Calculations on SrRh4Sb2 (space group I4/mcm) with r2SCAN+rVV10 yield a volume of 19.1 Å³ per atom.
With r2SCAN+rVV10, we obtain for cadmium zinc selenide (Cd3ZnSe4) (space group No. 121) a lattice thermal conductivity in its best direction at 300 K by the Boltzmann equation in r2SCAN of 4.83 W/(m K).
Calculations on MnCo (space group Pm-3m) with r2SCAN+DMFT at 600 K with a fixed double counting, paramagnetic, with an assumed rate for phonons yield a paramagnet's Seebeck coefficient at 600 K by DMFT of 19 μV/K.
With Meep, on r2SCAN, we obtain for cobalt niobium sulfide (CoNb3S6) (space group No. 182) a wire-grid extinction ratio at 365 nm of 28.2 dB and a wire-grid transmittance at 365 nm of 66 %.